First-principles data

A surface N atom (bonded to 2 H and Si, and to Hf of the adsorbate; 0.1 Å above the adsorbate-free surface's top heavy atom; one of 3 alike) beside the adsorbed product of the step N-HfCl2(NH2)* + NH3 → N-HfCl(NH2)2* + HCl (earlier: HfCl4 binds at N-H and loses Cl as HCl, then NH3 replaces the grafted group's Cl with NH2, releasing HCl) on NH₂- and NH-covered beta-phase Si₃N₄(0001) (6.0 and 6.0 per nm², respectively) (θ = 0.67 nm⁻²) was studied in r²SCAN+rVV10 (remark: the product may have lower forms), where its bond distance R(N–H) equals 1.01 Å, its bond distance R(N–Si) equals 1.73 Å and its N–Hf bond length to the adsorbate equals 2.55 Å.